Calculated properties

CuAu-ordered AlAs2Ga | r²SCAN | incompressibility 74 GPa